First-principles data

dissociation of BH₂N(C(CH₃)(NCH(CH₃)₂))(CH(CH₃)₂)* into iPr-amd* and BH₂* on the Co(0001) surface, iPr-amd: N,N'-diisopropylacetamidinate
functional: rev-vdW-DF2
stretched B-N bond length in the TS geometry (bond breaking): 2.39 Å
rigid-slab imaginary frequency at the first-order saddle point, given as a positive number: 168 cm-1
Q_ads^TS (Bader, net): -0.59 e
zero-point energy correction to the forward activation energy: -0.08 eV